DFT results

L12 Pt3Cr (space group Pm-3m) | r²SCAN | magnitude of ms(Cr) with SOC 3.14 Bohr magnetons
YNiGa5 (space group P4/mmm) | r²SCAN | unscreened Drude plasma energy 5.87 eV | minimum unscreened plasma energy over polarizations 4.51 eV | first (lowest) plasmon energy 14.66 eV | solar-weighted absorptance of an optically thick sample 35 % | visible light transmission (VLT) through a 10 nm film 14 % | bandwidth of hyperbolic dispersion 0.00 eV
PdCo4Zr (space group F-43m) | r²SCAN | logarithmic volume derivative of the magnetic moment 0.76 | bulk modulus B 187 GPa
In2Li7 (space group P-3m1) | r²SCAN | 400–700 nm absorption cross section per volume of a sphere in water in the small-particle limit 40 μm²/μm³ | 700–1350 nm absorption cross section per volume of a sphere in water in the small-particle limit 3.5 μm²/μm³
Sn5Mg3 (space group Cmmm) | r²SCAN | product of resistivity and electron mean free path along the least favourable axis 13.6 ×10⁻¹⁶ Ω m²
Rb2Na2CmO4 (space group C2/m) | r²SCAN | Rb 4p PDOS per atom integrated over occupied states 5.9 | band center ε_4p − E_VBM of occupied Rb states -11.01 eV | Cm 6d electron count per atom (filled states) 1.4 | ε_6d − E_VBM (Cm, occupied states) -2.57 eV | Cm 5f electron count per atom (filled states) 6.9 | ε_5f − E_VBM (Cm, occupied states) -1.84 eV
U2Cs3Ge2O11 (space group P21/c) | HSE06 | calculated Eg^dir 3.10 eV
Fe3LaBa2O9 (space group P-3m1) | r2SCAN+U | bulk modulus B 163 GPa
HgPb2S3 (space group C2/m) | r2SCAN+rVV10 | mean atoms-in-molecules (AIM) charge on Pb 1.07 e | mean atoms-in-molecules (AIM) charge on Hg 0.59 e | mean atoms-in-molecules (AIM) charge on S -0.91 e
Li3Sc3GeSe8 (space group R-3m) | r²SCAN | shortest Ge–Se distance 2.60 Å | shortest Sc–Se distance 2.69 Å | shortest Li–Se distance 2.76 Å
Pt4Mg3Si2 (space group C2/m) | r²SCAN | mean atoms-in-molecules (AIM) basin volume for Mg 5.6 Å³ | mean atoms-in-molecules (AIM) basin volume for Pt 26.4 Å³ | mean atoms-in-molecules (AIM) basin volume for Si 11.5 Å³
Ga2Ti6N (space group I4/mmm) | r²SCAN | product of resistivity and electron mean free path along the least favourable axis 41.4 ×10⁻¹⁶ Ω m²
ordered Hf0.2Ti0.8Fe (space group P4/mmm) | r²SCAN | real part of the dielectric function at 633 nm 21 | optical dielectric constant (imaginary part, 633 nm) 37
Ca2ScAlS5 (space group Cmc21) | r²SCAN | G 30.0 GPa | elastic modulus (E) 75.2 GPa | lateral contraction ratio ν 0.25 | crystal density 2.73 g/cm3 | bulk modulus B 49.0 GPa | A^U 1.1
cobalt(II) iodate (space group P21) | r²SCAN | shortest I–O distance 1.82 Å | shortest Co–O distance 2.06 Å
Sn8Bi (space group I4/mmm) | r²SCAN | average volume per atom 27.7 Å^3/atom
NbPd15Sn4 (space group P4/mmm) | r²SCAN | product of resistivity and electron mean free path along the least favourable axis 144 ×10⁻¹⁶ Ω m²
K3Y3TiS8 (space group R-3m) | r2SCAN+rVV10 | formation energy -2.03 eV per atom
Sc10Ge6C (space group P-31m) | r²SCAN | mean atoms-in-molecules (AIM) basin volume for Sc 12.1 Å³ | mean atoms-in-molecules (AIM) basin volume for Ge 30.7 Å³ | mean atoms-in-molecules (AIM) basin volume for C 19.2 Å³
Al4Ga3Ta2 (space group C2/m) | r²SCAN | R at λ = 450 nm 56 % | R at λ = 550 nm 54 % | R at λ = 633 nm 54 % | R at λ = 650 nm 55 %
AlZn7Ca2 (space group P-4m2) | r²SCAN | closest Zn–Zn contact distance 2.46 Å | shortest Zn–Al distance 2.56 Å | shortest Ca–Zn distance 3.19 Å
PbTl4Br6 (space group R-3c) | r2SCAN+rVV10 | formation energy -0.96 eV per atom
GaCu2Pt5 (space group Pbam) | r²SCAN | formation energy -0.32 eV per atom
Cr5Ge3C (space group P63/mcm) | r²SCAN | magnetization M 1.00 μB per atom